Task: estimate the r2SCAN+rVV10 result for Hf0.5Zr0.5O2 in the polar orthorhombic Pca2_1 phase (single-domain (011) epitaxial film at +2% in-plane biaxial strain, single Hf16Zr16O64 SQS, 1 ∥ long axis, 3 ∥ polarization defined relative to the fluorite phase) (remark: not checked against measurements).
Answer: elastic stiffness C11 289 GPa, elastic stiffness C22 368 GPa, elastic stiffness C33 368 GPa, elastic stiffness C23 112 GPa, elastic stiffness C13 72 GPa and elastic stiffness C12 103 GPa

Q: What does r²SCAN give for In-doped wurtzite GaN with In on 8.33% of cation sites ((0001) film, equibiaxial strain -3%, one SQS realization (Ga44In4N48), single polarization domain) (remark: not checked against measurements)?
A: The elastic stiffness C11 is 393 GPa, the elastic stiffness C12 is 174 GPa, the elastic stiffness C13 is 110 GPa, the elastic stiffness C33 is 443 GPa and the elastic stiffness C44 is 86 GPa.

Task: estimate the r2SCAN+rVV10 result for polar o-Hf0.5Zr0.5O2 with 6.25% of the cations replaced by Ti (single-domain (001) epitaxial film at -3% in-plane biaxial strain, single Hf15Zr15Ti2O64 SQS, 1 ∥ long axis, 3 ∥ polarization defined relative to the fluorite phase) (remark: not checked against measurements).
Answer: elastic stiffness C11 489 GPa, elastic stiffness C22 403 GPa, elastic stiffness C33 429 GPa, elastic stiffness C23 165 GPa, elastic stiffness C13 149 GPa and elastic stiffness C12 223 GPa

Q: What does LDA give for wurtzite ZnO with 4.17% of the anions replaced by S (Zn48O46S2 periodic cell, no epitaxial constraint, relaxed lattice, free of domain walls) (remark: not checked against measurements)?
A: The elastic stiffness C11 is 215 GPa, the elastic stiffness C12 is 133 GPa, the elastic stiffness C13 is 119 GPa, the elastic stiffness C33 is 234 GPa and the elastic stiffness C44 is 37 GPa.

Q: What does HSE give for Mg-Zr co-doped wurtzite Al0.75Sc0.25N with 2.08% Mg and 2.08% Zr on the cation sites (stress-free, Al34Sc12ZrMgN48 SQS supercell, one configuration, monodomain) (remark: not checked against measurements)?
A: The elastic stiffness C11 is 324 GPa, the elastic stiffness C12 is 146 GPa, the elastic stiffness C13 is 129 GPa, the elastic stiffness C33 is 239 GPa and the elastic stiffness C44 is 105 GPa.

Q: What does r2SCAN+rVV10 give for Ca-Si co-doped wurtzite AlN with 16.7% Ca and 16.7% Si on the cation sites ((0001) film, equibiaxial strain -1%, one SQS realization (Al32Ca8Si8N48), single polarization domain) (remark: not checked against measurements)?
A: The elastic stiffness C11 is 327 GPa, the elastic stiffness C12 is 140 GPa, the elastic stiffness C13 is 103 GPa, the elastic stiffness C33 is 312 GPa and the elastic stiffness C44 is 88 GPa.

Task: estimate the r²SCAN result for ZrO2 in the polar orthorhombic Pca2_1 phase ((111) thin film under +1% epitaxial strain, equal biaxial, single-domain, Cartesian 1 along the longest lattice vector, 3 along +P with fluorite as the zero of polarization) (remark: not checked against measurements).
Answer: elastic stiffness C11 318 GPa, elastic stiffness C22 379 GPa, elastic stiffness C33 376 GPa, elastic stiffness C23 120 GPa, elastic stiffness C13 88 GPa and elastic stiffness C12 116 GPa

Task: estimate the r²SCAN result for Gd-substituted polar orthorhombic ZrO2 with Gd on 6.25% of cation sites and 1.56% of the O sites vacant to compensate it (single-domain (001) epitaxial film at -2% in-plane biaxial strain, single Zr30Gd2O63 SQS, 1 ∥ long axis, 3 ∥ polarization defined relative to the fluorite phase) (remark: not checked against measurements).
Answer: elastic stiffness C11 379 GPa, elastic stiffness C22 392 GPa, elastic stiffness C33 416 GPa, elastic stiffness C23 153 GPa, elastic stiffness C13 126 GPa and elastic stiffness C12 189 GPa

Task: estimate the LDA result for Ga-Gd co-doped wurtzite AlN with 16.7% Ga and 16.7% Gd on the cation sites (stress-free, Al32Ga8Gd8N48 SQS supercell, one configuration, monodomain) (remark: not checked against measurements).
Answer: elastic stiffness C11 298 GPa, elastic stiffness C12 139 GPa, elastic stiffness C13 118 GPa, elastic stiffness C33 294 GPa and elastic stiffness C44 83 GPa

Q: What does GGA-PBEsol give for Li-Ta co-doped wurtzite AlN with 8.33% Li and 8.33% Ta on the cation sites (stress-free, Al40Li4Ta4N48 SQS supercell, one configuration, monodomain) (remark: not checked against measurements)?
A: The elastic stiffness C11 is 316 GPa, the elastic stiffness C12 is 133 GPa, the elastic stiffness C13 is 109 GPa, the elastic stiffness C33 is 215 GPa and the elastic stiffness C44 is 97 GPa.

Q: What does LDA give for gadolinium- and cerium-doped Pca2_1 Hf0.5Zr0.5O2 with the two dopants on 6.25% and 3.12% of the cation sites respectively and 1.56% of the O sites vacant for charge compensation (at zero stress, single quasirandom Zr15Hf14Gd2CeO63 supercell without domain walls, tensor axes: 1 long axis, 3 along P (P = 0 in fluorite)) (remark: not checked against measurements)?
A: The elastic stiffness C11 is 384 GPa, the elastic stiffness C22 is 386 GPa, the elastic stiffness C33 is 379 GPa, the elastic stiffness C23 is 135 GPa, the elastic stiffness C13 is 136 GPa and the elastic stiffness C12 is 164 GPa.

Task: estimate the LDA result for wz-AlN with La on 16.7% of all cation sites, added plane by plane to adjacent (0001) layers (Al40La8N48 periodic cell, no epitaxial constraint, relaxed lattice, free of domain walls) (remark: not checked against measurements).
Answer: elastic stiffness C11 279 GPa, elastic stiffness C12 124 GPa, elastic stiffness C13 109 GPa, elastic stiffness C33 277 GPa and elastic stiffness C44 18 GPa

Task: estimate the GGA-PBEsol result for Lu-substituted polar orthorhombic Hf0.5Zr0.5O2 with Lu on 6.25% of cation sites and 1.56% of the O sites vacant to compensate it (single-domain (111) epitaxial film at +2% in-plane biaxial strain, single Hf15Zr15Lu2O63 SQS, 1 ∥ long axis, 3 ∥ polarization defined relative to the fluorite phase) (remark: not checked against measurements).
Answer: elastic stiffness C11 299 GPa, elastic stiffness C22 358 GPa, elastic stiffness C33 360 GPa, elastic stiffness C23 113 GPa, elastic stiffness C13 86 GPa and elastic stiffness C12 111 GPa

Task: estimate the GGA-PBEsol result for polar orthorhombic (Pca21) HfO2 with Ca on 9.38% of the cation sites and compensating vacancies on 4.69% of the O sites (stress-free, one quasi-random Hf29Ca3O61 cell, single domain, axis 1 the long one and 3 along the polarization as counted from fluorite) (remark: not checked against measurements; the polar phase is strongly distorted; a more distorted form of the stress-free polar phase is lower).
Answer: elastic stiffness C11 303 GPa, elastic stiffness C22 372 GPa, elastic stiffness C33 379 GPa, elastic stiffness C23 129 GPa, elastic stiffness C13 108 GPa and elastic stiffness C12 127 GPa

Q: What does GGA-PBEsol give for Gd-substituted polar orthorhombic Hf0.5Zr0.5O2 with Gd on 6.25% of cation sites and 1.56% of the O sites vacant to compensate it (single-domain (111) epitaxial film at -1% in-plane biaxial strain, single Hf15Zr15Gd2O63 SQS, 1 ∥ long axis, 3 ∥ polarization defined relative to the fluorite phase) (remark: not checked against measurements)?
A: The elastic stiffness C11 is 378 GPa, the elastic stiffness C22 is 375 GPa, the elastic stiffness C33 is 368 GPa, the elastic stiffness C23 is 130 GPa, the elastic stiffness C13 is 127 GPa and the elastic stiffness C12 is 159 GPa.

Q: What does GGA-PBEsol give for La-doped wurtzite AlN with La on 33.3% of cation sites ((0001) film, equibiaxial strain -2%, one SQS realization (Al32La16N48), single polarization domain) (remark: not checked against measurements)?
A: The elastic stiffness C11 is 205 GPa, the elastic stiffness C12 is 121 GPa, the elastic stiffness C13 is 102 GPa, the elastic stiffness C33 is 239 GPa and the elastic stiffness C44 is 38 GPa.

Q: What does r2SCAN+rVV10 give for wurtzite Al0.67Sc0.33N with Ga on 16.7% of the cation sites ((0001) film at -2% biaxial strain, one quasi-random Al24Sc16Ga8N48 cell, single domain) (remark: not checked against measurements)?
A: The elastic stiffness C11 is 323 GPa, the elastic stiffness C12 is 163 GPa, the elastic stiffness C13 is 137 GPa, the elastic stiffness C33 is 271 GPa and the elastic stiffness C44 is 82 GPa.

Q: What does r2SCAN+rVV10 give for silicon-doped wurtzite AlN (6.25% of the cation sites) with 2.08% compensating cation vacancies ((0001) film, equibiaxial strain +1%, one SQS realization (Al44Si3N48), single polarization domain) (remark: not checked against measurements)?
A: The elastic stiffness C11 is 378 GPa, the elastic stiffness C12 is 121 GPa, the elastic stiffness C13 is 103 GPa, the elastic stiffness C33 is 345 GPa and the elastic stiffness C44 is 122 GPa.

Q: What does HSE give for HfO2:(Ta,N) in the polar Pca2₁ phase, 12.5% cation-site Ta and 6.25% anion-site N (at zero stress, single quasirandom Hf28Ta4O60N4 supercell without domain walls, tensor axes: 1 long axis, 3 along P (P = 0 in fluorite)) (remark: not checked against measurements)?
A: The elastic stiffness C11 is 382 GPa, the elastic stiffness C22 is 431 GPa, the elastic stiffness C33 is 431 GPa, the elastic stiffness C23 is 139 GPa, the elastic stiffness C13 is 107 GPa and the elastic stiffness C12 is 141 GPa.

Q: What does r²SCAN give for polar orthorhombic (Pca21) ZrO2 with Ga on 3.12% of the cation sites and Ta on 3.12% of the cation sites (at zero stress, single quasirandom Zr30GaTaO64 supercell without domain walls, tensor axes: 1 long axis, 3 along P (P = 0 in fluorite)) (remark: not checked against measurements)?
A: The elastic stiffness C11 is 322 GPa, the elastic stiffness C22 is 378 GPa, the elastic stiffness C33 is 380 GPa, the elastic stiffness C23 is 124 GPa, the elastic stiffness C13 is 92 GPa and the elastic stiffness C12 is 120 GPa.

Task: estimate the LDA result for yttrium- and titanium-doped Pca2_1 Hf0.5Zr0.5O2 with the two dopants on 12.5% and 6.25% of the cation sites respectively and 3.12% of the O sites vacant for charge compensation (at zero stress, single quasirandom Hf13Zr13Y4Ti2O62 supercell without domain walls, tensor axes: 1 long axis, 3 along P (P = 0 in fluorite)) (remark: not checked against measurements; the polar phase is strongly distorted).
Answer: elastic stiffness C11 356 GPa, elastic stiffness C22 400 GPa, elastic stiffness C33 393 GPa, elastic stiffness C23 138 GPa, elastic stiffness C13 120 GPa and elastic stiffness C12 152 GPa

Task: estimate the LDA result for In-doped wurtzite Al0.83Sc0.17N with In on 2.08% of cation sites (stress-free, Al39Sc8InN48 SQS supercell, one configuration, monodomain) (remark: not checked against measurements).
Answer: elastic stiffness C11 340 GPa, elastic stiffness C12 149 GPa, elastic stiffness C13 131 GPa, elastic stiffness C33 274 GPa and elastic stiffness C44 102 GPa

Q: What does r2SCAN+rVV10 give for B-doped wurtzite AlN with B on 8.33% of cation sites (stress-free, Al44B4N48 SQS supercell, one configuration, monodomain) (remark: not checked against measurements)?
A: The elastic stiffness C11 is 424 GPa, the elastic stiffness C12 is 144 GPa, the elastic stiffness C13 is 113 GPa, the elastic stiffness C33 is 396 GPa and the elastic stiffness C44 is 128 GPa.

Task: estimate the GGA-PBEsol result for B-doped wurtzite GaN with B on 8.33% of cation sites ((0001) film, equibiaxial strain 0%, one SQS realization (Ga44B4N48), single polarization domain) (remark: not checked against measurements).
Answer: elastic stiffness C11 364 GPa, elastic stiffness C12 132 GPa, elastic stiffness C13 97 GPa, elastic stiffness C33 397 GPa and elastic stiffness C44 98 GPa

Task: estimate the LDA result for wurtzite Al0.67Sc0.33N with substitutional Hf (4.17% of cations) and substitutional C (4.17% of anions) (stress-free, Al30Sc16Hf2C2N46 SQS supercell, one configuration, monodomain) (remark: not checked against measurements).
Answer: elastic stiffness C11 305 GPa, elastic stiffness C12 166 GPa, elastic stiffness C13 141 GPa, elastic stiffness C33 171 GPa and elastic stiffness C44 109 GPa

Task: estimate the r²SCAN result for Zn-Hf co-doped wurtzite AlN with 8.33% Zn and 8.33% Hf on the cation sites ((0001) film, equibiaxial strain +2%, one SQS realization (Al40Zn4Hf4N48), single polarization domain) (remark: not checked against measurements).
Answer: elastic stiffness C11 331 GPa, elastic stiffness C12 116 GPa, elastic stiffness C13 110 GPa, elastic stiffness C33 270 GPa and elastic stiffness C44 116 GPa

Task: estimate the LDA result for Be-doped wurtzite ZnO with Be on 8.33% of cation sites ((0001) film, equibiaxial strain +1%, one SQS realization (Zn44Be4O48), single polarization domain) (remark: not checked against measurements).
Answer: elastic stiffness C11 227 GPa, elastic stiffness C12 132 GPa, elastic stiffness C13 118 GPa, elastic stiffness C33 230 GPa and elastic stiffness C44 44 GPa

Task: estimate the LDA result for wurtzite Zn0.67Mg0.33O with Al on 4.17% of the cation sites and compensating vacancies on 2.08% of the cation sites (stress-free, one quasi-random Zn29Mg16Al2O48 cell, single domain) (remark: not checked against measurements).
Answer: elastic stiffness C11 205 GPa, elastic stiffness C12 121 GPa, elastic stiffness C13 106 GPa, elastic stiffness C33 189 GPa and elastic stiffness C44 41 GPa

Task: estimate the r²SCAN result for wurtzite GaN with Lu on 41.7% of the cation sites (stress-free, one quasi-random Ga28Lu20N48 cell, single domain) (remark: not checked against measurements).
Answer: elastic stiffness C11 242 GPa, elastic stiffness C12 126 GPa, elastic stiffness C13 120 GPa, elastic stiffness C33 199 GPa and elastic stiffness C44 67 GPa

Q: What does GGA-PBEsol give for Sc-substituted polar orthorhombic ZrO2 with Sc on 6.25% of cation sites and 1.56% of the O sites vacant to compensate it (single-domain (001) epitaxial film at -1% in-plane biaxial strain, single Zr30Sc2O63 SQS, 1 ∥ long axis, 3 ∥ polarization defined relative to the fluorite phase) (remark: not checked against measurements)?
A: The elastic stiffness C11 is 385 GPa, the elastic stiffness C22 is 374 GPa, the elastic stiffness C33 is 382 GPa, the elastic stiffness C23 is 136 GPa, the elastic stiffness C13 is 125 GPa and the elastic stiffness C12 is 168 GPa.

Q: What does r2SCAN+rVV10 give for polar orthorhombic (Pca21) Hf0.5Zr0.5O2 with Al on 6.25% of the cation sites and compensating vacancies on 1.56% of the O sites ((111) film at +1% biaxial strain, one quasi-random Hf15Zr15Al2O63 cell, single domain, axis 1 the long one and 3 along the polarization as counted from fluorite) (remark: not checked against measurements)?
A: The elastic stiffness C11 is 298 GPa, the elastic stiffness C22 is 377 GPa, the elastic stiffness C33 is 391 GPa, the elastic stiffness C23 is 128 GPa, the elastic stiffness C13 is 88 GPa and the elastic stiffness C12 is 113 GPa.

Q: What does LDA give for polar orthorhombic (Pca21) Hf0.5Zr0.5O2 with Ti on 9.38% of the cation sites (stress-free, one quasi-random Zr15Hf14Ti3O64 cell, single domain, axis 1 the long one and 3 along the polarization as counted from fluorite) (remark: not checked against measurements)?
A: The elastic stiffness C11 is 355 GPa, the elastic stiffness C22 is 391 GPa, the elastic stiffness C33 is 372 GPa, the elastic stiffness C23 is 122 GPa, the elastic stiffness C13 is 98 GPa and the elastic stiffness C12 is 137 GPa.